With DFT (r2SCAN), we obtain for V3N2 [R-3c] a cell volume per atom of 10 A^3/atom. With DFT (r2SCAN), we obtain for SrNiOS [P4/nmm] (at 300 K) a lattice thermal conductivity of 5.6 W/(m·K), a lattice contribution to thermal conductivity in the isotopically pure limit of 5.6 W/(m·K), a lattice contribution to the thermal conductivity with 100 nm grains of 4.6 W/(m·K), a phonon thermal diffusivity of 2.6 mm²/s, a volumetric heat capacity at constant volume of 2.17 MJ/(m³ K) and a specific-heat-weighted anharmonic phonon linewidth in percent of frequency of 4.3. With DFT (r2SCAN), we obtain for GeSi64 [No. 215] (temperature: 300 K) a third- to second-order force ratio F3/F2 in percent at classical thermal displacements of 15 and a percentage share of four-phonon interactions in the scattering of heat-conducting phonons of 5. With HSE06 + SOC, we obtain for Zr3Al4C6 [R-3m] a number density of carriers of each sign without doping at 300 K of 1.2e+21 per cm³, a number density of carriers of each sign without doping at 600 K of 1.2e+21 per cm³ and a number density of carriers of each sign without doping at 900 K of 1.2e+21 per cm³.